Relaxed structures from a DFT study of these cases:
- tricarbonyl(trimethylenemethane)ruthenium adsorbed on a full inhibitor layer of phenol (bound by phenol → C6H5O* + ½ H2; 2.5 per nm²) on bare Ru(0001)
- the reaction Ru(tmm)(CO)3 → Ru(tmm)(CO)2* + CO* (Ru(tmm)(CO)3 = tricarbonyl(trimethylenemethane)ruthenium) at a full inhibitor layer of phenol (bound by phenol → C6H5O* + ½ H2; 2.5 per nm²) on bare Ru(0001)
- the reaction [C6H5O]* + Ru(tmm)(CO)3 → [C6H5O]Ru(tmm)(CO)2* + CO (Ru(tmm)(CO)3 = tricarbonyl(trimethylenemethane)ruthenium) at a full inhibitor layer of phenol (bound by phenol → C6H5O* + ½ H2; 2.5 per nm²) on bare Ru(0001)
- the reaction Ru(tmm)(CO)3 → C7H5O3Ru* + H* (by C-H scission; Ru(tmm)(CO)3 = tricarbonyl(trimethylenemethane)ruthenium) at a full inhibitor layer of phenol (bound by phenol → C6H5O* + ½ H2; 2.5 per nm²) on bare Ru(0001)
- tricarbonyl(trimethylenemethane)ruthenium adsorbed on a full inhibitor layer of phenol (bound by phenol → C6H5O* + ½ H2; 2.5 per nm²), less one molecule per cell, on bare Ru(0001)
- the reaction Ru(tmm)(CO)3 → Ru(tmm)(CO)2* + CO* (Ru(tmm)(CO)3 = tricarbonyl(trimethylenemethane)ruthenium) at a full inhibitor layer of phenol (bound by phenol → C6H5O* + ½ H2; 2.5 per nm²), less one molecule per cell, on bare Ru(0001)

They can include metastable forms and reference structures, such as a clean host or a free molecule. Learned potentials proposed many of the starting structures, and made any amorphous part.

A slab (C31H26O7Ru101), relaxed in r2SCAN+rVV10 with the first 50 atoms held:
165
Lattice="13.485 0 0 -6.7425 11.6784 0 0 0 27.5" pbc="T T F"
Ru 0 1.557 6
Ru 2.697 1.557 6
Ru 5.394 1.557 6
Ru 8.091 1.557 6
Ru 10.788 1.557 6
Ru -1.349 3.893 6
Ru 1.348 3.893 6
Ru 4.045 3.893 6
Ru 6.742 3.893 6
Ru 9.439 3.893 6
Ru -2.697 6.229 6
Ru 0 6.229 6
Ru 2.697 6.229 6
Ru 5.394 6.229 6
Ru 8.091 6.229 6
Ru -4.046 8.564 6
Ru -1.349 8.564 6
Ru 1.348 8.564 6
Ru 4.045 8.564 6
Ru 6.742 8.564 6
Ru -5.394 10.9 6
Ru -2.697 10.9 6
Ru 0 10.9 6
Ru 2.697 10.9 6
Ru 5.394 10.9 6
Ru 1.348 0.779 8.126
Ru 4.045 0.779 8.126
Ru 6.742 0.779 8.126
Ru 9.439 0.779 8.126
Ru 12.136 0.779 8.126
Ru 0 3.114 8.126
Ru 2.697 3.114 8.126
Ru 5.394 3.114 8.126
Ru 8.091 3.114 8.126
Ru 10.788 3.114 8.126
Ru -1.349 5.45 8.126
Ru 1.348 5.45 8.126
Ru 4.045 5.45 8.126
Ru 6.742 5.45 8.126
Ru 9.439 5.45 8.126
Ru -2.697 7.786 8.126
Ru 0 7.786 8.126
Ru 2.697 7.786 8.126
Ru 5.394 7.786 8.126
Ru 8.091 7.786 8.126
Ru -4.046 10.121 8.126
Ru -1.349 10.121 8.126
Ru 1.348 10.121 8.126
Ru 4.045 10.121 8.126
Ru 6.742 10.121 8.126
Ru 0.008 1.553 10.239
Ru 5.393 1.557 10.228
Ru 8.1 1.563 10.246
Ru -2.684 6.225 10.234
Ru 0.001 6.216 10.237
Ru 2.703 6.227 10.247
Ru -4.045 8.575 10.231
Ru 1.343 8.571 10.233
Ru 4.039 8.564 10.23
Ru 2.7 10.896 10.24
Ru 5.403 10.888 10.246
Ru 10.812 1.547 10.252
Ru 2.691 1.557 10.257
Ru -1.348 3.889 10.25
Ru 1.358 3.886 10.255
Ru 4.046 3.887 10.277
Ru 6.746 3.889 10.263
Ru 9.444 3.895 10.265
Ru 5.39 6.223 10.271
Ru 8.087 6.226 10.252
Ru -1.356 8.567 10.251
Ru 6.737 8.561 10.256
Ru -5.389 10.899 10.255
Ru -2.695 10.906 10.267
Ru -0.003 10.902 10.254
Ru -0.023 7.752 12.249
Ru 4.051 0.764 12.333
Ru 6.821 0.766 12.322
Ru 9.465 0.755 12.257
Ru 12.132 0.753 12.309
Ru 2.667 3.126 12.288
Ru 5.404 3.1 12.322
Ru 8.111 3.083 12.286
Ru 10.757 3.077 12.316
Ru 4.036 5.429 12.335
Ru 9.471 5.423 12.325
Ru -1.312 5.466 12.289
Ru 1.314 5.462 12.263
Ru 6.756 5.454 12.345
Ru -2.687 7.8 12.328
Ru 2.609 7.772 12.343
Ru 5.368 7.785 12.302
Ru 8.093 7.816 12.303
Ru -4.052 10.127 12.292
Ru -1.313 10.101 12.326
Ru 1.365 10.097 12.272
Ru 6.765 10.118 12.279
Ru 1.339 0.759 12.392
Ru 0.032 3.157 12.383
Ru 4.048 10.097 12.373
C 12.223 0.912 14.445
C 6.847 2.094 14.394
C 11.992 2.341 14.41
O 10.779 2.824 14.423
O 3.944 5.619 14.428
C -2.846 6.071 14.39
C 8.162 6.221 14.42
C 3.799 6.922 14.395
C 8.276 7.676 14.444
C 4.958 7.797 14.427
C -3.898 8.278 14.435
C 2.298 8.909 14.392
O -1.107 10.279 14.439
C -1.09 11.587 14.405
C 0.103 0.433 14.491
C 4.395 0.63 14.455
C 6.889 0.655 14.461
C 1.207 1.322 14.525
C 4.399 2.067 14.468
C 0.957 2.746 14.468
C 5.61 2.82 14.479
C -0.372 3.249 14.494
C 9.366 5.428 14.47
O 7.01 5.616 14.455
C -2.708 7.501 14.477
C 2.475 7.487 14.465
C 4.745 9.23 14.501
C 3.442 9.793 14.495
H -1.977 5.468 14.644
H 7.765 2.631 14.652
H -3.816 9.33 14.718
H 1.316 9.304 14.666
H 7.774 0.153 14.839
H 3.505 2.587 14.78
H 1.737 3.43 14.795
H 9.303 4.415 14.842
H 1.666 6.843 14.788
H 7.024 11.102 14.848
H 3.587 0.067 14.907
H 11.448 0.324 14.918
H 5.613 3.838 14.851
H -0.563 4.247 14.861
H 5.82 7.344 14.896
H -1.798 7.939 14.867
H 7.469 8.243 14.891
H 5.553 9.829 14.902
H 3.271 10.77 14.931
H 2.105 0.99 15.02
O -0.117 6.293 16.336
H 3.35 4.59 16.394
H 3.234 2.865 17.035
C 0.383 5.566 17.072
C 3.12 3.927 17.222
O -0.232 1.831 17.588
C 0.287 2.81 17.874
H 3.173 6.473 17.998
Ru 1.225 4.416 18.334
C 3.295 4.384 18.564
C 2.965 5.758 18.785
H 2.959 2.416 19.409
C 2.841 3.48 19.574
C 0.118 4.917 19.812
H 2.973 6.142 19.797
H 2.841 3.805 20.607
O -0.509 5.215 20.721

A slab (C31H26O7Ru101), relaxed in r2SCAN+rVV10 with the first 50 atoms held:
165
Lattice="13.485 0 0 -6.7425 11.6784 0 0 0 27.5" pbc="T T F"
Ru 0 1.557 6
Ru 2.697 1.557 6
Ru 5.394 1.557 6
Ru 8.091 1.557 6
Ru 10.788 1.557 6
Ru -1.349 3.893 6
Ru 1.348 3.893 6
Ru 4.045 3.893 6
Ru 6.742 3.893 6
Ru 9.439 3.893 6
Ru -2.697 6.229 6
Ru 0 6.229 6
Ru 2.697 6.229 6
Ru 5.394 6.229 6
Ru 8.091 6.229 6
Ru -4.046 8.564 6
Ru -1.349 8.564 6
Ru 1.348 8.564 6
Ru 4.045 8.564 6
Ru 6.742 8.564 6
Ru -5.394 10.9 6
Ru -2.697 10.9 6
Ru 0 10.9 6
Ru 2.697 10.9 6
Ru 5.394 10.9 6
Ru 1.348 0.779 8.126
Ru 4.045 0.779 8.126
Ru 6.742 0.779 8.126
Ru 9.439 0.779 8.126
Ru 12.136 0.779 8.126
Ru 0 3.114 8.126
Ru 2.697 3.114 8.126
Ru 5.394 3.114 8.126
Ru 8.091 3.114 8.126
Ru 10.788 3.114 8.126
Ru -1.349 5.45 8.126
Ru 1.348 5.45 8.126
Ru 4.045 5.45 8.126
Ru 6.742 5.45 8.126
Ru 9.439 5.45 8.126
Ru -2.697 7.786 8.126
Ru 0 7.786 8.126
Ru 2.697 7.786 8.126
Ru 5.394 7.786 8.126
Ru 8.091 7.786 8.126
Ru -4.046 10.121 8.126
Ru -1.349 10.121 8.126
Ru 1.348 10.121 8.126
Ru 4.045 10.121 8.126
Ru 6.742 10.121 8.126
Ru 0.008 1.553 10.239
Ru 5.393 1.557 10.228
Ru 8.1 1.563 10.246
Ru -2.683 6.225 10.235
Ru 0.001 6.216 10.237
Ru 2.703 6.227 10.247
Ru -4.045 8.575 10.231
Ru 1.343 8.571 10.233
Ru 4.039 8.563 10.23
Ru 2.7 10.896 10.24
Ru 5.403 10.889 10.246
Ru 10.812 1.547 10.251
Ru 2.692 1.557 10.257
Ru -1.347 3.89 10.25
Ru 1.358 3.886 10.255
Ru 4.046 3.887 10.278
Ru 6.746 3.889 10.263
Ru 9.444 3.895 10.265
Ru 5.39 6.223 10.27
Ru 8.087 6.226 10.251
Ru -1.356 8.567 10.251
Ru 6.737 8.561 10.256
Ru -5.389 10.899 10.255
Ru -2.694 10.906 10.266
Ru -0.003 10.902 10.255
Ru -0.022 7.752 12.249
Ru 4.051 0.764 12.332
Ru 6.822 0.766 12.324
Ru 9.466 0.755 12.257
Ru 12.132 0.753 12.309
Ru 2.667 3.125 12.289
Ru 5.404 3.1 12.322
Ru 8.111 3.083 12.286
Ru 10.757 3.076 12.316
Ru 4.037 5.43 12.335
Ru 9.472 5.423 12.325
Ru -1.311 5.467 12.289
Ru 1.314 5.462 12.263
Ru 6.756 5.455 12.345
Ru -2.688 7.801 12.329
Ru 2.609 7.772 12.342
Ru 5.368 7.785 12.301
Ru 8.093 7.816 12.302
Ru -4.052 10.127 12.292
Ru -1.313 10.101 12.326
Ru 1.366 10.097 12.272
Ru 6.765 10.118 12.278
Ru 1.339 0.759 12.393
Ru 0.032 3.157 12.383
Ru 4.048 10.097 12.373
C 12.225 0.911 14.445
C 6.852 2.09 14.395
C 11.994 2.34 14.41
O 10.781 2.824 14.423
O 3.948 5.623 14.427
C -2.844 6.065 14.391
C 8.164 6.223 14.419
C 3.802 6.925 14.393
C 8.282 7.677 14.443
C 4.959 7.802 14.425
C -3.889 8.276 14.436
C 2.297 8.91 14.392
O -1.11 10.279 14.439
C -1.09 11.586 14.405
C 0.105 0.433 14.492
C 4.396 0.632 14.454
C 6.89 0.652 14.462
C 1.21 1.323 14.525
C 4.404 2.07 14.466
C 0.959 2.747 14.469
C 5.617 2.819 14.478
C -0.371 3.249 14.495
C 9.366 5.427 14.469
O 7.01 5.621 14.454
C -2.703 7.495 14.478
C 2.477 7.489 14.464
C 4.744 9.235 14.5
C 3.439 9.796 14.495
H -1.977 5.46 14.646
H 7.771 2.625 14.655
H -3.805 9.327 14.72
H 1.315 9.303 14.667
H 7.774 0.147 14.84
H 3.51 2.591 14.779
H 1.739 3.431 14.797
H 9.299 4.413 14.841
H 1.67 6.843 14.787
H 7.027 11.103 14.849
H 3.587 0.072 14.908
H 11.451 0.324 14.919
H 5.622 3.838 14.851
H -0.563 4.247 14.861
H 5.823 7.351 14.894
H -1.79 7.93 14.867
H 7.477 8.246 14.891
H 5.551 9.835 14.901
H 3.267 10.773 14.931
H 2.107 0.991 15.02
O -0.104 6.255 16.333
H 3.4 4.597 16.388
H 3.318 2.88 17.055
C 0.414 5.539 17.067
C 3.184 3.942 17.227
O -0.138 1.802 17.606
C 0.37 2.79 17.883
H 3.191 6.5 17.963
Ru 1.28 4.415 18.334
C 3.351 4.423 18.561
C 2.996 5.794 18.761
H 3.055 2.462 19.438
C 2.917 3.526 19.586
C 0.169 4.919 19.807
H 2.999 6.194 19.767
H 2.91 3.868 20.613
O -0.461 5.211 20.716

A slab (C24H20O4Ru100), relaxed in r2SCAN+rVV10 with the first 50 atoms held:
148
Lattice="13.485 0 0 -6.7425 11.6784 0 0 0 22.5" pbc="T T F"
Ru 0 1.557 6
Ru 2.697 1.557 6
Ru 5.394 1.557 6
Ru 8.091 1.557 6
Ru 10.788 1.557 6
Ru -1.349 3.893 6
Ru 1.348 3.893 6
Ru 4.045 3.893 6
Ru 6.742 3.893 6
Ru 9.439 3.893 6
Ru -2.697 6.229 6
Ru 0 6.229 6
Ru 2.697 6.229 6
Ru 5.394 6.229 6
Ru 8.091 6.229 6
Ru -4.046 8.564 6
Ru -1.349 8.564 6
Ru 1.348 8.564 6
Ru 4.045 8.564 6
Ru 6.742 8.564 6
Ru -5.394 10.9 6
Ru -2.697 10.9 6
Ru 0 10.9 6
Ru 2.697 10.9 6
Ru 5.394 10.9 6
Ru 1.348 0.779 8.126
Ru 4.045 0.779 8.126
Ru 6.742 0.779 8.126
Ru 9.439 0.779 8.126
Ru 12.136 0.779 8.126
Ru 0 3.114 8.126
Ru 2.697 3.114 8.126
Ru 5.394 3.114 8.126
Ru 8.091 3.114 8.126
Ru 10.788 3.114 8.126
Ru -1.349 5.45 8.126
Ru 1.348 5.45 8.126
Ru 4.045 5.45 8.126
Ru 6.742 5.45 8.126
Ru 9.439 5.45 8.126
Ru -2.697 7.786 8.126
Ru 0 7.786 8.126
Ru 2.697 7.786 8.126
Ru 5.394 7.786 8.126
Ru 8.091 7.786 8.126
Ru -4.046 10.121 8.126
Ru -1.349 10.121 8.126
Ru 1.348 10.121 8.126
Ru 4.045 10.121 8.126
Ru 6.742 10.121 8.126
Ru 0.008 1.553 10.24
Ru 5.387 1.559 10.229
Ru -1.352 3.889 10.245
Ru -2.686 6.222 10.225
Ru 2.693 6.227 10.241
Ru -4.044 8.571 10.222
Ru 4.043 8.559 10.246
Ru -5.392 10.905 10.244
Ru 5.396 10.898 10.227
Ru 10.8 1.547 10.255
Ru 2.693 1.567 10.258
Ru 8.098 1.553 10.259
Ru 1.35 3.897 10.266
Ru 4.042 3.896 10.269
Ru 6.742 3.892 10.261
Ru 9.44 3.892 10.262
Ru 0.002 6.226 10.26
Ru 5.399 6.21 10.267
Ru 8.09 6.222 10.261
Ru -1.346 8.558 10.264
Ru 1.351 8.569 10.256
Ru 6.744 8.557 10.26
Ru -2.688 10.904 10.262
Ru -0.004 10.9 10.26
Ru 2.703 10.895 10.258
Ru 1.346 0.791 12.291
Ru 4.003 0.768 12.327
Ru 6.769 0.769 12.321
Ru 9.441 0.783 12.324
Ru 12.173 0.821 12.348
Ru 0.013 3.146 12.285
Ru 2.642 3.116 12.304
Ru 5.385 3.111 12.323
Ru 8.116 3.092 12.282
Ru 10.794 3.102 12.273
Ru -1.318 5.401 12.31
Ru 1.316 5.422 12.297
Ru 6.738 5.437 12.348
Ru 3.995 5.501 12.329
Ru 2.698 7.741 12.31
Ru -2.686 7.775 12.311
Ru 0.023 7.786 12.286
Ru 5.401 7.779 12.263
Ru 8.102 7.798 12.323
Ru -4.061 10.13 12.273
Ru -1.341 10.09 12.337
Ru 1.351 10.082 12.28
Ru 4.031 10.094 12.328
Ru 6.749 10.129 12.322
Ru 9.475 5.402 12.354
O 3.371 6.774 14.094
C 10.712 0.097 14.417
C 13.194 0.146 14.428
O 9.575 0.731 14.435
C 6.67 2.011 14.423
C 4.212 2.096 14.443
C -2.878 6.014 14.397
C 8.124 6.076 14.431
C -4.029 8.19 14.435
C 5.269 9.652 14.439
O -1.411 10.263 14.446
C -1.372 11.568 14.415
C 6.643 0.58 14.46
C 4.143 0.662 14.469
C 11.949 0.847 14.484
C 5.465 2.793 14.472
C 9.356 5.321 14.5
O 6.967 5.481 14.462
C -2.802 7.457 14.451
C 8.181 7.529 14.458
C 4.001 10.321 14.467
C 6.506 10.384 14.464
H 0.609 0.694 14.714
H 7.607 2.499 14.698
H 3.312 2.646 14.715
H -1.969 5.459 14.653
H 5.276 8.601 14.729
H -3.973 9.24 14.725
H 7.506 0.037 14.825
H 1.1 7.945 14.798
H 3.267 0.172 14.88
H 11.899 1.86 14.869
H 5.53 3.799 14.869
H 9.315 4.304 14.876
H -1.919 7.938 14.853
H 7.327 8.006 14.919
H 3.134 9.816 14.881
H 7.374 9.937 14.933
C 2.481 6.303 14.997
C 1.294 6.994 15.293
H 3.709 4.631 15.492
C 2.765 5.123 15.693
C 0.409 6.486 16.238
H -0.494 7.04 16.469
C 1.867 4.619 16.62
C 0.678 5.291 16.893
H 2.102 3.697 17.142
H -0.02 4.897 17.622

A slab (C31H26O7Ru101), relaxed in r2SCAN+rVV10 with the first 50 atoms held:
165
Lattice="13.485 0 0 -6.7425 11.6784 0 0 0 27.5" pbc="T T F"
Ru 0 1.557 6
Ru 2.697 1.557 6
Ru 5.394 1.557 6
Ru 8.091 1.557 6
Ru 10.788 1.557 6
Ru -1.349 3.893 6
Ru 1.348 3.893 6
Ru 4.045 3.893 6
Ru 6.742 3.893 6
Ru 9.439 3.893 6
Ru -2.697 6.229 6
Ru 0 6.229 6
Ru 2.697 6.229 6
Ru 5.394 6.229 6
Ru 8.091 6.229 6
Ru -4.046 8.564 6
Ru -1.349 8.564 6
Ru 1.348 8.564 6
Ru 4.045 8.564 6
Ru 6.742 8.564 6
Ru -5.394 10.9 6
Ru -2.697 10.9 6
Ru 0 10.9 6
Ru 2.697 10.9 6
Ru 5.394 10.9 6
Ru 1.348 0.779 8.126
Ru 4.045 0.779 8.126
Ru 6.742 0.779 8.126
Ru 9.439 0.779 8.126
Ru 12.136 0.779 8.126
Ru 0 3.114 8.126
Ru 2.697 3.114 8.126
Ru 5.394 3.114 8.126
Ru 8.091 3.114 8.126
Ru 10.788 3.114 8.126
Ru -1.349 5.45 8.126
Ru 1.348 5.45 8.126
Ru 4.045 5.45 8.126
Ru 6.742 5.45 8.126
Ru 9.439 5.45 8.126
Ru -2.697 7.786 8.126
Ru 0 7.786 8.126
Ru 2.697 7.786 8.126
Ru 5.394 7.786 8.126
Ru 8.091 7.786 8.126
Ru -4.046 10.121 8.126
Ru -1.349 10.121 8.126
Ru 1.348 10.121 8.126
Ru 4.045 10.121 8.126
Ru 6.742 10.121 8.126
Ru 0.009 1.566 10.242
Ru 5.39 1.554 10.221
Ru -1.354 3.882 10.19
Ru 4.044 3.901 10.233
Ru -2.704 6.232 10.217
Ru 0.023 6.226 10.242
Ru 8.083 6.233 10.245
Ru -4.038 8.574 10.227
Ru 1.337 8.553 10.221
Ru 4.057 8.554 10.247
Ru 5.396 10.897 10.216
Ru 10.796 1.549 10.259
Ru 2.697 1.565 10.255
Ru 8.098 1.554 10.252
Ru 1.363 3.895 10.27
Ru 6.743 3.892 10.251
Ru 9.43 3.889 10.254
Ru 2.71 6.213 10.287
Ru 5.386 6.216 10.274
Ru -1.342 8.55 10.277
Ru 6.733 8.558 10.259
Ru -5.393 10.898 10.256
Ru -2.69 10.896 10.267
Ru -0.006 10.891 10.253
Ru 2.697 10.899 10.253
Ru 1.361 0.776 12.303
Ru 4.034 0.753 12.313
Ru 6.787 0.766 12.326
Ru 9.449 0.784 12.315
Ru 12.159 0.808 12.329
Ru 2.675 3.097 12.349
Ru 5.39 3.08 12.303
Ru 8.097 3.096 12.277
Ru 10.775 3.112 12.289
Ru 6.74 5.434 12.312
Ru 9.431 5.444 12.285
Ru -1.341 5.473 12.255
Ru 1.337 5.465 12.327
Ru -2.684 7.764 12.334
Ru 2.673 7.791 12.278
Ru 5.363 7.777 12.284
Ru -4.07 10.123 12.288
Ru -1.359 10.099 12.332
Ru 1.335 10.086 12.26
Ru 4.027 10.107 12.316
Ru 6.73 10.139 12.32
Ru 0.038 3.11 12.425
Ru 4.064 5.451 12.407
Ru 8.062 7.822 12.355
Ru 0.014 7.739 12.452
C -1.24 4.049 13.745
C 1.343 2.826 13.904
H 2.432 8.24 14.066
C 1.286 8.318 14.112
O 11.255 3.531 14.348
C -4.455 8.472 14.332
C 10.741 0.107 14.399
O 9.609 0.747 14.413
C 6.91 1.906 14.39
C 5.76 2.764 14.439
O 4.141 5.091 14.438
O 6.941 5.478 14.394
C 9.315 5.612 14.447
C 8.005 6.216 14.392
H 1.08 9.376 14.384
C 5.266 9.666 14.369
O -1.42 10.288 14.437
C 4.003 10.337 14.436
C -1.308 11.589 14.413
C 13.216 0.114 14.472
C 6.757 0.492 14.457
C 4.266 0.763 14.46
C 11.989 0.824 14.48
C 4.462 2.191 14.464
C 7.865 7.65 14.47
C -3.145 7.897 14.474
C 6.506 10.37 14.46
H 2.322 5.878 14.576
C -3.051 6.497 14.56
H -4.506 9.535 14.583
H 7.884 2.318 14.66
Ru -0.473 5.955 14.683
H 5.283 8.623 14.654
H 0.621 0.64 14.801
H 3.652 2.825 14.793
H 5.902 3.774 14.783
H 0.833 11.558 14.81
H 3.368 0.353 14.913
H 11.947 1.833 14.857
H 9.386 4.62 14.873
H 6.944 7.99 14.915
H -2.371 8.522 14.889
H 3.157 9.864 14.92
H 3.926 7.605 14.995
H 7.32 9.9 14.983
O 1.448 2.739 15.087
H -2.243 6.089 15.215
C 0.968 7.429 15.249
C 1.559 6.128 15.299
C 4.391 5.644 15.611
C 4.272 7.021 15.835
H -0.744 8.508 15.974
C -0.554 4.773 16.124
C -0.14 7.617 16.104
H 1.71 5.652 16.261
H 4.731 3.765 16.622
C 4.695 4.84 16.731
O -0.571 4.057 17.021
H -0.099 7.21 17.107
C 4.505 7.594 17.075
H 4.399 8.668 17.2
C 4.93 5.415 17.97
C 4.855 6.794 18.156
H 5.17 4.772 18.809
H 5.044 7.23 19.129

A slab (C31H26O7Ru101), relaxed in r2SCAN+rVV10 with the first 50 atoms held:
165
Lattice="13.485 0 0 -6.7425 11.6784 0 0 0 27.5" pbc="T T F"
Ru 0 1.557 6
Ru 2.697 1.557 6
Ru 5.394 1.557 6
Ru 8.091 1.557 6
Ru 10.788 1.557 6
Ru -1.349 3.893 6
Ru 1.348 3.893 6
Ru 4.045 3.893 6
Ru 6.742 3.893 6
Ru 9.439 3.893 6
Ru -2.697 6.229 6
Ru 0 6.229 6
Ru 2.697 6.229 6
Ru 5.394 6.229 6
Ru 8.091 6.229 6
Ru -4.046 8.564 6
Ru -1.349 8.564 6
Ru 1.348 8.564 6
Ru 4.045 8.564 6
Ru 6.742 8.564 6
Ru -5.394 10.9 6
Ru -2.697 10.9 6
Ru 0 10.9 6
Ru 2.697 10.9 6
Ru 5.394 10.9 6
Ru 1.348 0.779 8.126
Ru 4.045 0.779 8.126
Ru 6.742 0.779 8.126
Ru 9.439 0.779 8.126
Ru 12.136 0.779 8.126
Ru 0 3.114 8.126
Ru 2.697 3.114 8.126
Ru 5.394 3.114 8.126
Ru 8.091 3.114 8.126
Ru 10.788 3.114 8.126
Ru -1.349 5.45 8.126
Ru 1.348 5.45 8.126
Ru 4.045 5.45 8.126
Ru 6.742 5.45 8.126
Ru 9.439 5.45 8.126
Ru -2.697 7.786 8.126
Ru 0 7.786 8.126
Ru 2.697 7.786 8.126
Ru 5.394 7.786 8.126
Ru 8.091 7.786 8.126
Ru -4.046 10.121 8.126
Ru -1.349 10.121 8.126
Ru 1.348 10.121 8.126
Ru 4.045 10.121 8.126
Ru 6.742 10.121 8.126
Ru 5.389 1.557 10.221
Ru 8.098 1.554 10.249
Ru -1.344 3.886 10.212
Ru 4.041 3.897 10.249
Ru 6.739 3.883 10.244
Ru -2.696 6.235 10.223
Ru 0.019 6.222 10.225
Ru 2.721 6.225 10.235
Ru 5.401 6.219 10.248
Ru 8.085 6.236 10.233
Ru -4.041 8.573 10.227
Ru 1.327 8.552 10.247
Ru -5.395 10.897 10.223
Ru -0.012 10.895 10.247
Ru 2.693 10.902 10.247
Ru 5.4 10.898 10.235
Ru 0.008 1.567 10.257
Ru 2.696 1.565 10.269
Ru 10.802 1.556 10.259
Ru 1.357 3.888 10.271
Ru 9.438 3.893 10.252
Ru -1.346 8.546 10.276
Ru 4.054 8.565 10.253
Ru 6.722 8.574 10.28
Ru -2.698 10.895 10.266
Ru 4.046 0.741 12.323
Ru 1.364 0.799 12.34
Ru 6.785 0.768 12.323
Ru 9.452 0.814 12.305
Ru 12.141 0.802 12.311
Ru 5.393 3.087 12.31
Ru 8.096 3.097 12.265
Ru 10.79 3.124 12.302
Ru 1.455 5.426 12.281
Ru 6.756 5.397 12.287
Ru -1.352 5.482 12.279
Ru 9.448 5.453 12.278
Ru 5.366 7.737 12.298
Ru -2.718 7.777 12.339
Ru 2.647 7.796 12.262
Ru 8.05 7.831 12.339
Ru -4.088 10.128 12.278
Ru -1.358 10.088 12.322
Ru 1.33 10.106 12.252
Ru 2.685 3.121 12.357
Ru 4.062 5.5 12.361
Ru 0.034 7.736 12.409
Ru 4.016 10.106 12.363
Ru 6.711 10.159 12.368
Ru 0.067 3.19 12.494
C 1.312 2.275 13.83
C -1.3 4.129 13.847
H 2.277 8.337 14.127
O 4.593 6.527 14.218
C 1.144 8.318 14.166
O 7.008 5.236 14.345
C 10.668 0.231 14.406
O 9.623 1.003 14.391
C 6.85 1.911 14.39
C 5.659 2.708 14.446
O 11.243 3.509 14.397
C 7.998 6.07 14.369
C 7.744 7.489 14.422
C -4.662 8.418 14.386
H 0.811 9.339 14.421
O -1.324 10.216 14.433
C -1.261 11.517 14.414
C 6.772 0.489 14.455
C 4.274 0.63 14.469
C 12.013 0.749 14.466
C 4.399 2.053 14.478
Ru 0.138 5.474 14.513
C 9.339 5.588 14.451
C -3.098 6.548 14.536
C -3.307 7.939 14.473
C 4.8 9.601 14.478
C 6.151 10.105 14.517
C 3.704 10.485 14.485
C 6.359 11.502 14.527
H 7.8 2.376 14.656
H 6.747 7.75 14.718
H -4.825 9.455 14.675
H 3.541 2.604 14.822
H 5.745 3.705 14.85
H -2.571 8.635 14.849
H 4.617 8.573 14.753
H 0.88 11.602 14.811
H 0.567 0.19 14.888
H 3.39 0.172 14.901
H 12.142 1.744 14.861
H 9.493 4.595 14.852
H -2.139 6.192 14.868
H 2.737 10.178 14.86
O 1.45 2.151 15.015
H 2.739 6.462 15.015
H 6.885 9.515 15.038
H 3.639 4.363 15.132
C 0.866 7.385 15.277
C 4.767 6.107 15.491
C 1.835 6.415 15.586
H -1.19 7.875 15.59
C 4.213 4.887 15.885
C -0.402 7.196 15.866
C 0.15 4.413 16.038
H 5.725 7.89 16.295
C 5.353 6.896 16.496
H 1.906 6.02 16.591
H -0.447 6.812 16.879
O 0.119 3.805 17.012
C 4.297 4.421 17.184
H 3.84 3.469 17.437
C 5.447 6.422 17.799
C 4.939 5.179 18.157
H 5.917 7.05 18.548
H 5.018 4.823 19.176
